First-principles data

PBEsol run on Ga7As4Sb3 [#8] finished: calculated HOMO-LUMO energy gap ΔE_HL = 0.000 eV
HISS run on AgCuAsO4 [#82], Pt_Ag defect, 1 of 4 replaced finished: calculated HOMO-LUMO energy gap ΔE_HL = 0.000 eV, cell spin magnetic moment = 3 μ_B, largest local spin magnetic moment μ_spin = 0.811 μ_B
HSE06 run on ScTl2BiSe4 [P2/m], neutral Tl-on-Bi antisite, 32-atom cell finished: calculated HOMO-LUMO energy gap ΔE_HL = 0.217 eV
PBEsol run on CdAs2 [I4122], Cr substituting for Cd, 1 in 16 finished: calculated HOMO-LUMO energy gap ΔE_HL = 0.044 eV
HSE06+D3(BJ) run on laitakarite (Bi4Se3), Te_Se defect (3-fold site), 1 of 12 replaced finished: calculated HOMO-LUMO energy gap ΔE_HL = 0.000 eV
B3LYP run on MgAl2O4 [I41/amd], Pt substituting for Al, 1 in 8 finished: calculated HOMO-LUMO energy gap ΔE_HL = 2.336 eV, cell spin magnetic moment = 1 μ_B, largest local spin magnetic moment μ_spin = 0.603 μ_B
PBEsol run on stannite-type Cu2ZnSnSe4, Na_Sn defect, 1 of 4 replaced finished: calculated HOMO-LUMO energy gap ΔE_HL = 0.000 eV
vdW-DF run on HgZn3SeTe3 [#38], Ga_Zn defect (next to 1 Se and 3 Te), 1 of 12 replaced finished: calculated HOMO-LUMO energy gap ΔE_HL = 0.000 eV
N12-SX run on NaFe2BiO6 [R3], neutral Na vacancy, 40-atom cell (remark: doubtful: the moment doesn't fit the electron count, so bands are partly filled on this k-mesh) finished: calculated HOMO-LUMO energy gap ΔE_HL = 0.000 eV, cell spin magnetic moment = 28 μ_B, largest local spin magnetic moment μ_spin = 3.219 μ_B
r²SCAN run on NaLiNb2Se4 [#164], Nb_i^0 defect, 32-atom simulation cell finished: calculated HOMO-LUMO energy gap ΔE_HL = 0.000 eV
HSE06 run on LiO2 [#14], F_O defect (4-fold site), 1 of 32 replaced (remark: doubtful) finished: calculated HOMO-LUMO energy gap ΔE_HL = 1.059 eV, cell spin magnetic moment = 1 μ_B
HSEsol run on AgInSe2 [#166], Mn_Ag defect, 14.3% Mn substitution (remark: doubtful: the moment doesn't fit the electron count, so bands are partly filled on this k-mesh) finished: calculated HOMO-LUMO energy gap ΔE_HL = 0.000 eV, cell spin magnetic moment = 5 μ_B, largest local spin magnetic moment μ_spin = 4.625 μ_B
optB88-vdW run on In4Ga3Sb7 [#146], S_Sb defect (site 2 of 3), 1 of 14 replaced finished: calculated HOMO-LUMO energy gap ΔE_HL = 0.000 eV
PBEsol+D3(BJ) run on Hg5Zn2Se2Te5 [#8] finished: calculated HOMO-LUMO energy gap ΔE_HL = 0.000 eV
r²SCAN run on InAl3As2Sb2 [#160], Sb_In^0 defect, 32-atom simulation cell finished: calculated HOMO-LUMO energy gap ΔE_HL = 0.000 eV
AK13 run on rock-salt SnSe [Fm-3m], Co substituting for Sn, 12.5% Co (remark: doubtful: the moment doesn't fit the electron count, so bands are partly filled on this k-mesh) finished: calculated HOMO-LUMO energy gap ΔE_HL = 0.000 eV
r²SCAN run on cubic perovskite SrSiO3, Rh_Sr defect, 1 of 8 replaced finished: calculated HOMO-LUMO energy gap ΔE_HL = 1.301 eV
LDA run on CaMn2As2 [#164], Se_As defect, 1 of 12 replaced finished: calculated HOMO-LUMO energy gap ΔE_HL = 0.000 eV
r²SCAN run on In2Al2AsSb3 [#8] finished: calculated HOMO-LUMO energy gap ΔE_HL = 0.000 eV
HSE06 run on PtSbAs [#198], As_Pt^0 defect, 48-atom simulation cell finished: calculated HOMO-LUMO energy gap ΔE_HL = 0.000 eV
HSE06 run on La2NiZnO6 [C2/m], neutral H interstitial, 40-atom cell finished: calculated HOMO-LUMO energy gap ΔE_HL = 1.422 eV, cell spin magnetic moment = 1 μ_B, largest local spin magnetic moment μ_spin = 0.903 μ_B
r²SCAN run on triclinic La2W2O9, Ag_W defect (5-fold site), 1 of 4 replaced finished: calculated HOMO-LUMO energy gap ΔE_HL = 0.692 eV
optB88-vdW run on Hf2RuPdBi2 [#43] finished: calculated HOMO-LUMO energy gap ΔE_HL = 0.022 eV
CAM-B3LYP run on In8TeS2Se5 [#156], P_S defect (site 1 of 2), 1 of 6 replaced finished: calculated HOMO-LUMO energy gap ΔE_HL = 2.322 eV